DFT results

GGA-PBE predicts that Zr2TiN3 (P-3m1) ((0001) biaxial strain, ε = -1%) has an electronic DOS in a window of about ±0.2 eV centered on the Fermi energy of 0.340 states/eV per atom.